DFT results

InSeTe (P2<sub>1</sub>/c)
functional: r2SCAN+rVV10
shear modulus: 13.5 GPa
Young's modulus: 33.2 GPa
Poisson ratio: 0.23
density: 5.80 g/cm³
hydrostatic bulk modulus: 19.6 GPa
universal anisotropy index: 2.1

Ba<sub>2</sub>InTe<sub>4</sub> (P-1)
functional: r2SCAN+rVV10
calculated least direct gap with spin-orbit coupling: 0.72 eV

BaAgBSe3 (C2/m)
functional: r2SCAN+rVV10
electron density of states mass: 1.4 m_e
effective density of conduction states at 300 K: 4.3e+19 per cm³
distance to the next conduction band: 0.70 eV
hole mass: 0.65 m_e
hole density of states mass: 1.4 m_e
effective density of valence states at 300 K: 3.9e+19 per cm³

Li<sub>3</sub>PmTe<sub>6</sub>Tm<sub>2</sub> (C2/m)
functional: r2SCAN+rVV10
remark: 4f levels left out
energy above hull: 3 meV/atom
density: 6.20 g/cm³
formation energy with spin-orbit coupling: -1.496 eV/atom

BaCo<sub>2</sub>F<sub>8</sub>Mg (P-1)
functional: HSE06 hybrid DFT
calculated band gap: 4.9 eV

Pt<sub>9</sub>RhSn<sub>2</sub> (P4/mmm)
functional: r2SCAN meta-GGA
mean Bader basin volume (Rh): 13.6 Å³
mean Bader basin volume (Pt): 16.7 Å³
mean Bader basin volume (Sn): 13.4 Å³

Pb2AlUS6 (P21/c)
functional: r2SCAN meta-GGA
cohesive energy: 4.33 eV/atom
density: 6.30 g/cm³
formation energy with spin-orbit coupling: -1.042 eV/atom

Pd<sub>12</sub>Sc<sub>3</sub>Zn (P4/mmm)
functional: r2SCAN meta-GGA
volume: 15 Å³ per atom

ordered CaGa<sub>0.5</sub>Al<sub>3.5</sub> (P4mm)
functional: r2SCAN meta-GGA
field gradient Vzz (Ga): -1.45 ×10²¹ V/m²
field gradient's asymmetry (Ga): 0.00
quadrupole coupling size (Ga): 5.99 MHz
highest NQR line (Ga): 2.99 MHz

H<sub>5</sub>O<sub>6</sub>Rb<sub>2</sub>Sb (P-1), Sb-121 Moessbauer spectrometry
functional: r2SCAN meta-GGA
isomer shift against InSb (Sb): 7.90 mm/s
quadrupole coupling (Sb): 6.14 mm/s
field gradient Vzz (Sb): -14.0 ×10²¹ V/m²
field gradient's asymmetry (Sb): 0.22

La2Mg4RuPd (Amm2)
functional: r2SCAN meta-GGA
absorption of a small sphere in water (400 to 700 nm): 21 μm²/μm³
absorption of a small sphere in water (700 to 1350 nm): 5.9 μm²/μm³

Co<sub>2</sub>Rb<sub>4</sub>S<sub>5</sub> (P-1)
functional: r2SCAN+rVV10
volume: 27 Å³ per atom